Q: What does r2SCAN meta-GGA give for barium lead fluoride (BaPb3F8) (space group Pm-3m)?
A: The ΔEf is -2.96 eV/atom.

Task: estimate the r2SCAN meta-GGA result for W2MnSe4Te2 (space group P3m1) (remark: not the ground state; doubtful: it includes the strain energy of another functional's geometry).
Answer: ΔEf -0.43 eV/atom

Q: What does HSE06 hybrid DFT give for potassium rubidium niobium oxide (K2RbNbO4) (space group I-4)?
A: The theoretical VBM–CBM gap is 4.99 eV.

Q: What does r2SCAN meta-GGA give for MnPSe (space group Pmn2_1)?
A: The ΔEf is -0.30 eV/atom.

Q: What does DFT (PBEsol) give for In8NP7 (space group P-4m2)?
A: The compression modulus is 71 GPa.

Q: What does r2SCAN meta-GGA give for ordered Mg3Ga0.5Al0.5 (space group P4/mmm)?
A: The ΔEf is -0.03 eV/atom.

Q: What does optB88-vdW give for CuIr2 intermetallic (space group P-3m1)?
A: The mean density of states in a window of roughly ±0.2 eV centred on EF is 0.742 states/eV per atom and the mean carrier speed at the Fermi energy is 5.597 10⁵ m/s.

Task: estimate the DFT (PBEsol) result for hafnium vanadium tantalum carbide (HfV2TaC4) (space group Pmm2).
Answer: wavenumber of the lowest-lying optical phonon at the Brillouin zone centre (negative if imaginary) 122.2 cm^-1

Q: What does vdW-DF2 give for thallium magnesium yttrium chloride (TlMgYCl6) (space group P312)?
A: The compression modulus is 20 GPa.

Q: What does r2SCAN meta-GGA give for Sc2TiPd3 intermetallic (space group Cmmm)?
A: The atomic volume is 17.3 Å^3/atom.

Q: What does DFT-LDA give for scandium gallium zinc oxide (ScGaZnO4) (space group R3m) (+0.75% equibiaxial strain in (0001))?
A: The E_strained − E_unstrained is 1.228 meV per atom and the mean biaxial stress (tension positive) is 2.336 GPa.

Q: What does HISS+SOC give for cesium sodium osmium oxide (CsNaOsO4) (space group I-4)?
A: The second-order elastic constant C33 is 24.16 GPa, the second-order elastic constant C44 is 3.84 GPa, the Voigt-Reuss-Hill Poisson ratio ν_VRH is 0.335, the longitudinal sound velocity vl (polycrystalline) is 2.415 km s⁻¹, the polycrystalline transverse sound velocity is 1.203 km s⁻¹ and the Debye temperature derived from elastic moduli is 140.1 K.

Q: What does PET-OMat-S (machine-learned potential) give for ordered AlP0.25As0.75 (space group P-4m2) (remark: without LO-TO splitting)?
A: The highest optical phonon frequency at Γ is 423 cm^-1.

Q: What does r2SCAN meta-GGA give for ZnAl2SiO6 (space group R3)?
A: The static dielectric constant κ is 11.7.

Q: What does r²SCAN+rVV10 give for GeSb2S2Te2 (space group R3m) ([11-20], [0001] shear strain component = +3.6%)?
A: The wavenumber of the lowest-lying optical phonon at the Brillouin zone centre (negative if imaginary) is 22.96 cm^-1.

Q: What does TM give for zirconium ruthenium bromide (ZrRuBr6) (space group P31m) (lattice fixed to that of ZrRuI6)?
A: The theoretical minimum vertical band gap is 1.522 eV.

Task: estimate the DFT (PBEsol) result for Ba2Nb2O7 (space group C2/m) (+1.5% uniaxial strain along [010]).
Answer: wavenumber of the lowest-lying optical phonon at the Brillouin zone centre (negative if imaginary) 57.98 cm^-1, average ε∞ 3.341 and directionally averaged long-wavelength refractive index 1.828

Q: What does r2SCAN meta-GGA give for TiTaNb2 (space group Pmmm) (on the lattice of TiTaW2)?
A: The theoretical VBM–CBM gap is 0.00 eV.

Q: What does r2SCAN meta-GGA give for Ac4AsPH4Br2 (space group C2/m)?
A: The static dielectric constant κ is 15.3.

Q: What does MACE-MPA-0 (machine-learned potential) give for indium gallium aluminum antimonide (InGaAl2Sb4) (space group C2/m)?
A: The Hill-averaged shear modulus GH is 20.39 GPa, the aggregate Young's modulus Y (VRH) is 53.35 GPa, the largest normal-mode wavenumber at the simulation cell's Brillouin-zone center is 196.5 cm^-1, the Voigt-Reuss-Hill Poisson ratio ν_VRH is 0.308, the longitudinal sound velocity vl (polycrystalline) is 3.503 km s⁻¹ and the polycrystalline transverse sound velocity is 1.844 km s⁻¹.

Task: estimate the DFT (PBEsol) result for cobalt iron boride (CoFeB2) (space group Amm2).
Answer: Voigt-Reuss-Hill Poisson ratio ν_VRH 0.302, longitudinal sound velocity vl (polycrystalline) 8.254 km s⁻¹, polycrystalline transverse sound velocity 4.395 km s⁻¹ and Debye temperature derived from elastic moduli 742.7 K

Task: estimate the HSE06 hybrid DFT result for Ba4AsBrCl4 (space group Cm).
Answer: theoretical VBM–CBM gap 2.33 eV

Task: estimate the HISS result for tantalum tin selenide (TaSnSe2) (space group P-6m2).
Answer: mean density of states in a window of roughly ±0.2 eV centred on EF 0.283 states/eV per atom, mean carrier speed at the Fermi energy 6.215 10⁵ m/s, Hill-averaged shear modulus GH 29.15 GPa, aggregate Young's modulus Y (VRH) 76.63 GPa, second-order elastic constant C11 143.5 GPa and second-order elastic constant C12 39.06 GPa

Task: estimate the r2SCAN meta-GGA result for barium strontium calcium arsenide (BaSrCaAs2) (space group Cmc2_1).
Answer: theoretical density 4.076 g cm⁻³, mean distance to the closest neighbouring atom 3.033 Å, a-axis lattice constant 4.729 Å, lattice constant b 18.36 Å, unit cell dimension c 7.787 Å and avg. NN distance at the Ca site (4 neighbors) 2.910 Å